Simulation summary

Task: estimate the HSE06 result for a (11-20)-oriented Cr<sub>4</sub>InAlC<sub>2</sub> surface (No. 187) (film thickness 5.7 Å).
Answer: magnetic moment 1.15 Bohr magnetons per atom